NH* dissociation into H* and N* on Ru(0001) with 9.8 preadsorbed NH per nm² (surface cell area 1.02 nm²) was studied in harmonic transition-state theory on r2SCAN+rVV10//rev-vdW-DF2 (remark: the same calculation in rev-vdW-DF2 missed its lab check on clean surfaces' barriers; the layer rearranges into a higher form than its reference, and a lower one may exist), where its log₁₀ of the forward rate constant kf (s⁻¹) at 200 °C equals 1.9, its log₁₀ of the forward rate constant kf (s⁻¹) at 300 °C equals 3.9, its log₁₀ of the forward rate constant kf (s⁻¹) at 400 °C equals 5.4 and its log₁₀(k_−1/s⁻¹), reverse step, per site with θ = 1 for each reacting adsorbate, T = 300 °C equals 6.1. Within harmonic transition-state theory on optB88-vdW//rev-vdW-DF2, the elementary step *BOC(CH3)(CHC(CH3)(O)) → *acac + *B over Mo(321) (acac: acetylacetonate) (remark: the same calculation in rev-vdW-DF2 missed its lab check on barriers) is found to have a log₁₀ of the forward rate constant kf (s⁻¹) at 200 °C of 6.9, a log₁₀ of the forward rate constant kf (s⁻¹) at 300 °C of 7.9, a log₁₀ of the forward rate constant kf (s⁻¹) at 400 °C of 8.7 and a log₁₀(k_−1/s⁻¹), reverse step, per site with θ = 1 for each reacting adsorbate, T = 300 °C of 6.5. cyclo[CCCH2CH2CHCCH2CH]* → CCH2CH2CHCCH2CHC* on Ir(211) was studied in harmonic transition-state theory on RPBE//rev-vdW-DF2, where its log₁₀ of the forward rate constant kf (s⁻¹) at 200 °C equals 4.4, its log₁₀ of the forward rate constant kf (s⁻¹) at 300 °C equals 6.0, its log₁₀ of the forward rate constant kf (s⁻¹) at 400 °C equals 7.1 and its 300 °C reverse rate constant, log10(k/s⁻¹) equals 5.4. Within harmonic transition-state theory on optB88-vdW//rev-vdW-DF2, SiH(ads) → H(ads) + Si(ads) over Rh(111) at 7.0 nm⁻² SiCl precoverage (surface cell area 1.01 nm²) (remark: the same calculation in rev-vdW-DF2 missed its lab check on clean surfaces' barriers; the barrier may be too high, as the path starts above the reactants' lowest state; the layer rearranges into a higher form than its reference, and a lower one may exist) is found to have a log₁₀ of the forward rate constant kf (s⁻¹) at 200 °C of 3.3, a log₁₀ of the forward rate constant kf (s⁻¹) at 300 °C of 5.1, a log₁₀ of the forward rate constant kf (s⁻¹) at 400 °C of 6.3 and a log₁₀(k_−1/s⁻¹), reverse step, per site with θ = 1 for each reacting adsorbate, T = 300 °C of 5.8. Within harmonic transition-state theory on r2SCAN+rVV10//rev-vdW-DF2, *SiFI3 → *SiI3 + *F on NiSi2(111) (Si-terminated) (remark: the same calculation in rev-vdW-DF2 missed its lab check on barriers; the path may rise further; only an estimate, as no saddle converged) is found to have a log₁₀ of the forward rate constant kf (s⁻¹) at 200 °C of 7.7, a log₁₀ of the forward rate constant kf (s⁻¹) at 300 °C of 8.6, a log₁₀ of the forward rate constant kf (s⁻¹) at 400 °C of 9.2, a log₁₀(k_−1/s⁻¹), reverse step, per site with θ = 1 for each reacting adsorbate, T = 300 °C of -2.1 and a common logarithm of the reaction probability per molecule striking the surface from the gas at 300 °C of -3.3.